Simulation summary

At the r2SCAN+rVV10 level, SiH₂Cl₂/m-WO₃(001) (clean surface) (associative (non-dissociative) adsorption at 0.92 nm⁻²) (remark: at best metastable, as a reacted form is lower in r2SCAN+rVV10) shows a shortest Cl(adsorbate)-W(surface) bond length of 2.98 Å, a largest Si-Cl bond length change upon adsorption of 0.044 Å and a largest Si-H bond length change upon adsorption of -0.006 Å.